| crystal | space group | functional | volume per atom [A^3/atom] |
|---|---|---|---|
| monoclinic Hf<sub>2</sub>TiS<sub>5</sub>Se | Cm, monoclinic | HSE06+D3(BJ) | 20.6 |